Computed values

Formula, Symmetry, Method, Result
hexagonal K6CdTe4, P6_3mc, r²SCAN+rVV10, mean Bader basin volume (K) 24.0 Å³; mean Bader basin volume (Cd) 23.4 Å³; mean Bader basin volume (Te) 60.9 Å³
monoclinic CsKTiSeS2, C2/m, r²SCAN+rVV10, quadrupole coupling size (K) 1.56 MHz; highest NQR line (K) 0.817 MHz; field gradient Vzz (Ti) 4.73 ×10²¹ V/m²; field gradient's asymmetry (Ti) 0.42; quadrupole coupling size (Ti) 28.2 MHz; highest NQR line (Ti) 5.94 MHz
tetragonal MoCrB2, I4_1md, r2SCAN, resistivity times mean free path along worst axis 17.7 ×10⁻¹⁶ Ω m²
rhombohedral Rb6TeO6, R-3, r²SCAN+SOC, valence spin splitting 0.00 meV; valence spin splitting coefficient α 0.00 eV Å; conduction spin splitting 0.00 meV; conduction spin splitting coefficient α 0.00 eV Å
cubic CaCu3Ga2Nb2O12, Pn-3, r2SCAN, bulk over shear modulus 2.00; longitudinal sound speed 7.78 km/s; transverse sound speed 4.26 km/s; mean sound speed 4.75 km/s; Debye temperature 649 K; minimum lattice thermal conductivity 1.9 W/(m K)
orthorhombic ZrTaIr2, Pmma, r2SCAN, volume 17.0 Å³/atom
orthorhombic NiIr2, Immm, r2SCAN, bulk modulus 330 GPa
6H-RbNiF3, -, HSE06, sizes of the largest moments within atomic spheres (Ni) 1.76 μB